ordered MgAgGaSe0.5S2.5 in No. 1 by PET-OMat-S (machine-learned potential) => volume 23.1 Å³/atom
MoPt in No. 11 by HSE12s+SOC => calculated band gap 0.00 eV
HfFe5 in F-43m, +3.6% uniaxial strain along [110] by DFT (PBEsol) => calculated band gap 0.00 eV
Pt3Au2Cu in P-3m1 by MACE-MPA-0 (machine-learned potential) => elastic constant C44 28.49 GPa, Poisson's ratio (Hill average) 0.387, longitudinal speed of sound in a polycrystal 3.817 km/s, transverse speed of sound in a polycrystal 1.639 km/s, elastic Debye temperature 219.7 K